DFT results

HSE06 gives low-temperature monoclinic barium bismuthate in P2_1/c, monoclinic a calculated Eg^dir of 1.586 eV. LDA gives hexagonal Co-Pt-Ni compound CoPtNi6 in P-6m2, hexagonal a calculated energy band gap of 0.00 eV.